Computed values

Within DFT (PBE), the (0001) surface of InGaO3 (space group R-3) (14.3 Å film) is found to have a ⟨d_NN⟩ of 2.008 Å, a film thickness (nucleus to nucleus) of 12.22 Å and a shortest interatomic distance of 1.940 Å.